| compound | space group | system | method | result |
|---|---|---|---|---|
| HfSnO3 | P2_1/c, #14 | point defect In_Sn | the study of a defect (r2SCAN+rVV10, against HSE06's band edges) | E_f(defect) at E_F = (E_V + E_C)/2 for the most favorable chemical potentials 0.49 eV |
| CdBeSe2 | Pna2_1, #33 | point defect H_i | the study of a defect (r2SCAN, against HSE06's band edges) | E_f(defect) at E_F = (E_V + E_C)/2 for the most favorable chemical potentials 2.08 eV |
| RhSe2 | Pnma | interstitial H | the study of a defect (r2SCAN, against HSE06's band edges) | E_f(defect) at E_F = (E_V + E_C)/2 for the most favorable chemical potentials 1.02 eV |
| RhSiSe3 | R-3, #148 | point defect H_i | the study of a defect (r2SCAN+rVV10, against HSE06's band edges) | E_f(defect) at E_F = (E_V + E_C)/2 for the most favorable chemical potentials 1.46 eV |
| RbCuO | I4/mmm | interstitial H | the study of a defect (r2SCAN, against HSE06's band edges) | E_f(defect) at E_F = (E_V + E_C)/2 for the most favorable chemical potentials 1.71 eV; E_f(H_i⁺, E_F = E_VBM) 0.01 eV |
| Li4Ba6Sr6Ag2Sc6Hf3O24Te6 | Immm, #71 | point defect N_O | the study of a defect (r2SCAN, against HSE06's band edges) | E_f(defect) at E_F = (E_V + E_C)/2 for the most favorable chemical potentials 2.26 eV |
| CuSiB6 | Cmce | Ni on Cu's site | the study of a defect (r2SCAN, against HSE06's band edges) | E_f(defect) at E_F = (E_V + E_C)/2 for the most favorable chemical potentials 1.12 eV |
| LaVO4 | I41/a | interstitial H | the study of a defect (r2SCAN, against HSE06's band edges) | E_f(defect) at E_F = (E_V + E_C)/2 for the most favorable chemical potentials 0.46 eV |